Calculated properties

Formula  Space group  Theory  Result
Ba2Rb2SeS2  R-3m  HSE06 hybrid DFT  computed Eg 3.27 eV
Zr3Os2Cd2  I4/mmm  r2SCAN meta-GGA  D_calc 10.78 g cm⁻³; ΔE vs. competing phases 34 meV per atom; atomisation energy per atom 5.45 eV/atom; total density of states (TDOS) at EF 0.60 per eV per atom
Ag2CdSiTeSe3  Cm  r2SCAN+rVV10  computed Eg 0.67 eV
Sn2Ni12WTe2  Amm2  DFT (PBEsol)  bulk modulus B0 89 GPa